First-principles data

We ran r2SCAN on the S_C defect near the polar-face SiO2/4H-SiC interface (in 4H-SiC at a depth of 1.2 Å from its Si-face (0001) interface with SiO2 (no. 1), 4 Si in the site's first shell) (remark: one site in one model; the same calculation in HSE06 missed its lab check) and found that its effective correlation energy U (charge +1) is 0.07 eV. When As on Si's site near the interface of SiO2 on Si0.75Ge0.25(001) strained to Si (site in the amorphous SiO2 film, 1.2 Å off interface 1, CN = 4 (O)) is calculated with TASK (remark: one site in one model; includes a wider rearrangement of the stack; the defect moves or rebonds away from this site; the same calculation in HSE06 missed its lab check), the effective correlation energy U (charge 0) is -0.12 eV. We ran TASK on tungsten on the silicon site near the SiO2/Si3N4 interface (1.2 Å from interface 2 in a-SiO2, coordinated by 1 N and 3 O) (remark: one site in one model; includes a wider rearrangement of the stack; not converged with the cell's size; the same calculation in HSE06 missed its lab check) and found that its effective correlation energy U (charge -1) is -0.33 eV.